{"formula": "L10 PtZn", "sg": "P4/mmm", "case": "+1% (001) biaxial strain", "xc": "PBE", "average DOS within approximately ±0.2 eV of the Fermi level [states/eV per atom]": 0.217, "⟨vF⟩ [10⁵ m/s]": 10.81, "strain energy [meV/atom]": 0.740, "mean in-plane stress σ∥ (positive = tensile) [GPa]": 1.256}
{"formula": "RuCoNiAl3", "sg": "P3m1", "xc": "PBEsol", "average DOS within approximately ±0.2 eV of the Fermi level [states/eV per atom]": 0.453}
{"formula": "YSc4Al2N7", "sg": "I4mm", "case": "-2.4% (100) biaxial strain", "xc": "r2SCAN", "strain energy [meV/atom]": 20.28, "mean in-plane stress σ∥ (positive = tensile) [GPa]": -12.24}
{"formula": "CaCd2Sb2", "sg": "P-3m1", "case": "keeping the CaMn2Sb2 lattice", "xc": "PBEsol", "lowest optical-branch frequency at the BZ center (negative for an imaginary mode) [1/cm]": 61.18}